DFT results

Task: estimate the HSE06+D3 result for Sn₄H₆Cl₁₀Ge₄ [P1̄].
Answer: D_calc 2.900 g/cm^3, average nearest-neighbour interatomic distance 1.965 angstrom, unit-cell parameter a 6.688 angstrom, lattice constant b 9.998 angstrom, length of lattice vector c 9.952 angstrom and average distance from the Sn site to its first coordination shell 1.701 angstrom